Simulation summary

Mo(CO)6 on a (2×2)-O overlayer at fcc hollows on Ir(111), θ_O = 1/4 ML, molecularly adsorbed at 0.98 per nm² | r²SCAN+rVV10 (remark: partly dissociated, with a bond stretched by over 18%; at best metastable, as a reacted form is lower in r2SCAN+rVV10; a bond of the surface opens) | shortest adsorbate–surface O–Ir distance 2.31 angstrom | shortest adsorbate–surface Mo–O distance 2.20 angstrom | shortest adsorbate–surface C–Ir distance 1.79 angstrom | shortest adsorbate–surface C–O distance 1.27 angstrom | largest-magnitude change in Mo-C bond length on adsorption (signed) 1.131 angstrom | largest-magnitude change in C-O bond length on adsorption (signed) 0.071 angstrom